compound  case  functional  remark  result
solution reaction H$_2$O + Ti(OH)$_3$(OSi(OH)$_3$) → Si(OH)$_4$ + Ti(OH)$_4$ (solvent: water)  1 M undissociated species in pure water, implicit solvent only  LC-ωPBE-D3(BJ)/SMD//B3LYP-D4  checked against only a few measurements  change in Gibbs energy on reaction at 25 °C 4.8 kJ mol⁻¹
solution-phase reaction CH$_3$C(O)OOH + SiF(SiH$_3$)$_3$ → CH$_3$COOH + SiF(SiH$_3$)$_2$(OSiH$_3$) (solvent: water)  1 M undissociated species in pure water, implicit solvent only  r²SCAN-D4/SMD//B3LYP-D4  checked against only a few measurements  change in Gibbs energy on reaction at 25 °C -498.6 kJ mol⁻¹
the aqueous reaction H2O + Si(OH)3(CH2CH2SiH3) → SiH3(CH2CH3) + Si(OH)4  undissociated molecules at 1 mol/L in pure water, no explicit solvent  LC-ωPBE-D3(BJ)/SMD//B3LYP-D4  checked against only a few measurements  change in Gibbs energy on reaction at 25 °C -102.7 kJ mol⁻¹
solution-phase reaction HBr + S(GeH$_3$)(GeH$_2$OH) → GeH$_2$Br(OH) + SH(GeH$_3$) (solvent: water)  1 M undissociated species in pure water, implicit solvent only  r²SCAN-D4/SMD//B3LYP-D4  checked against only a few measurements  change in Gibbs energy on reaction at 25 °C -37.7 kJ mol⁻¹
aqueous reaction HF + H4O7Si4 (SMILES O[Si]12O[SiH]3O[SiH](O[SiH](O3)O1)O2) → H3FO6Si4 (SMILES F[Si]12O[SiH]3O[SiH](O[SiH](O3)O1)O2) + H2O  1 M undissociated species in pure water, implicit solvent only  ωB97M-V/SMD//B3LYP-D4  checked against only a few measurements; the continuum hydrates HF too weakly  change in Gibbs energy on reaction at 25 °C -17.4 kJ mol⁻¹; E$_{el}$(products) − E$_{el}$(reactants) -26.4 kJ mol⁻¹
solution-phase reaction HCl + Si(OH)(OSiH$_3$)$_3$ → H$_2$O + SiCl(OSiH$_3$)$_3$ (solvent: water)  1 M undissociated species in pure water, implicit solvent only  DLPNO-CCSD(T)/CBS//B3LYP-D4 plus ωB97M-V/SMD solvation  checked against only a few measurements  change in Gibbs energy on reaction at 25 °C 8.7 kJ mol⁻¹
solution-phase reaction SiH(NH$_2$)$_2$(NHSiH$_3$) + H$_2$O → SiH$_3$(NH$_2$) + SiH(OH)(NH$_2$)$_2$ (solvent: water)  1 M undissociated species in pure water, implicit solvent only  ωB97M-V/C-PCM//B3LYP-D4  checked against only a few measurements  change in Gibbs energy on reaction at 25 °C -44.4 kJ mol⁻¹
the aqueous reaction HF + GeH(OH)2(GeH3) → GeH4 + GeHF(OH)2  undissociated molecules at 1 mol/L in pure water, no explicit solvent  ωB97M-V/C-PCM//B3LYP-D4  checked against only a few measurements  change in Gibbs energy on reaction at 25 °C -51.4 kJ mol⁻¹
solution-phase reaction S(O)$_2$(OH)(OOH) + SiH$_2$(SiH$_3$)$_2$ → H$_2$SO$_4$ + SiH(OH)(SiH$_3$)$_2$ (solvent: water)  1 M undissociated species in pure water, implicit solvent only  DLPNO-CCSD(T)/CBS//B3LYP-D4 plus ωB97M-V/SMD solvation  checked against only a few measurements  change in Gibbs energy on reaction at 25 °C -429.4 kJ mol⁻¹
the aqueous reaction H2O + GeF(SiH3)3 → GeF(OH)(SiH3)2 + SiH4  undissociated molecules at 1 mol/L in pure water, no explicit solvent  DLPNO-CCSD(T)/CBS//B3LYP-D4 plus ωB97M-V/SMD solvation  checked against only a few measurements  change in Gibbs energy on reaction at 25 °C -18.8 kJ mol⁻¹
solution-phase reaction CH$_3$C(O)OOH + SiH(GeH$_3$)$_2$(SiH$_3$) → CH$_3$COOH + SiH(GeH$_3$)$_2$(OSiH$_3$) (solvent: water)  1 M undissociated species in pure water, implicit solvent only  ωB97M-V/SMD//B3LYP-D4  checked against only a few measurements  change in Gibbs energy on reaction at 25 °C -484.6 kJ mol⁻¹; E$_{el}$(products) − E$_{el}$(reactants) -490.9 kJ mol⁻¹
aqueous reaction Si(OH)2(OSiH3)(CH=CH2) + HF → SiF(OH)2(CH=CH2) + SiH3(OH)  1 M undissociated species in pure water, implicit solvent only  DLPNO-CCSD(T)/CBS//B3LYP-D4 plus ωB97M-V/SMD solvation  checked against only a few measurements; the continuum hydrates HF too weakly  change in Gibbs energy on reaction at 25 °C -30.1 kJ mol⁻¹
the aqueous reaction H2O2 + [Si(OH)3(SiH2BH3)]⁻ → H2O + [Si(OH)3(OSiH2BH3)]⁻  undissociated molecules at 1 mol/L in pure water, no explicit solvent  LC-ωPBE-D3(BJ)/SMD//B3LYP-D4  checked against only a few measurements  change in Gibbs energy on reaction at 25 °C -536.5 kJ mol⁻¹
the aqueous reaction SiHF3 + H2O2 → H2O + SiF3(OH)  undissociated molecules at 1 mol/L in pure water, no explicit solvent  r²SCAN-D4/SMD//B3LYP-D4  checked against only a few measurements  change in Gibbs energy on reaction at 25 °C -442.3 kJ mol⁻¹
solution-phase reaction Si(OH)$_2$(CH$_3$)(NHSiH$_3$) + H$_2$O → Si(OH)$_3$(CH$_3$) + SiH$_3$(NH$_2$) (solvent: water)  1 M undissociated species in pure water, implicit solvent only  LC-ωPBE-D3(BJ)/SMD//B3LYP-D4  checked against only a few measurements  change in Gibbs energy on reaction at 25 °C -33.7 kJ mol⁻¹
HBr + Ga(OH)$_2$(NHGa(OH)$_2$(H$_2$O))(H$_2$O) = Ga(OH)$_2$(NH$_2$)(H$_2$O) + GaBr(OH)$_2$(H$_2$O) (aqueous, left to right)  1 M undissociated species in pure water, implicit solvent only  PBE0-D3(BJ)/SMD//B3LYP-D4  checked against only a few measurements  change in Gibbs energy on reaction at 25 °C -84.0 kJ mol⁻¹
reaction H$_2$O + Ti(OH)$_3$(OTi(OH)$_3$) → 2 Ti(OH)$_4$ in aqueous solution  1 M undissociated species in pure water, implicit solvent only  ωB97M-V/C-PCM//B3LYP-D4  checked against only a few measurements  change in Gibbs energy on reaction at 25 °C 9.7 kJ mol⁻¹
aqueous reaction HF + [SiH(OH)(BH3)(SiH3)]⁻ → [SiF(OH)(BH3)(SiH3)]⁻ + H2  1 M undissociated species in pure water, implicit solvent only  PBE0-D3(BJ)/SMD//B3LYP-D4  ωB97M-V favors borates' fluorination far too much, to judge by measurements; the continuum hydrates HF too weakly; continuum solvation is poor at so high a charge  change in Gibbs energy on reaction at 25 °C -110.6 kJ mol⁻¹
formation of Ti(OH)$_3$(OP(O)(OH)$_2$) and NH$_3$ from H$_3$PO$_4$ and Ti(OH)$_3$(NH$_2$) in water  1 M undissociated species in pure water, implicit solvent only  ωB97M-V/C-PCM//B3LYP-D4  checked against only a few measurements  change in Gibbs energy on reaction at 25 °C -31.5 kJ mol⁻¹
the aqueous reaction H2O + SiH(GeH3)(SiH3)2 → Si(OH)(GeH3)(SiH3)2 + H2  undissociated molecules at 1 mol/L in pure water, no explicit solvent  r²SCAN-D4/SMD//B3LYP-D4  checked against only a few measurements  change in Gibbs energy on reaction at 25 °C -39.9 kJ mol⁻¹
solution-phase reaction CH$_3$C(O)OOH + SiH$_2$(OH)(SiH$_3$) → CH$_3$COOH + SiH$_2$(OH)(OSiH$_3$) (solvent: water)  1 M undissociated species in pure water, implicit solvent only  DLPNO-CCSD(T)/CBS//B3LYP-D4 plus ωB97M-V/SMD solvation  checked against only a few measurements  change in Gibbs energy on reaction at 25 °C -547.4 kJ mol⁻¹
the aqueous reaction H2O2 + SiF(OH)3 → HF + Si(OH)3(OOH)  undissociated molecules at 1 mol/L in pure water, no explicit solvent  ωB97M-V/C-PCM//B3LYP-D4  checked against only a few measurements  change in Gibbs energy on reaction at 25 °C 54.6 kJ mol⁻¹
solution-phase reaction H$_2$O$_2$ + SiH$_2$(OH)(SiH$_2$SiH$_3$) → H$_2$O + SiH$_2$(OH)(OSiH$_2$SiH$_3$) (solvent: water)  1 M undissociated species in pure water, implicit solvent only  LC-ωPBE-D3(BJ)/SMD//B3LYP-D4  checked against only a few measurements  change in Gibbs energy on reaction at 25 °C -511.6 kJ mol⁻¹
the aqueous reaction H2O + [GeF5]⁻ → HF + [GeF4(OH)]⁻  undissociated molecules at 1 mol/L in pure water, no explicit solvent  ωB97M-V/SMD//B3LYP-D4  checked against only a few measurements; the continuum hydrates HF too weakly  change in Gibbs energy on reaction at 25 °C 22.4 kJ mol⁻¹; E$_{el}$(products) − E$_{el}$(reactants) 29.1 kJ mol⁻¹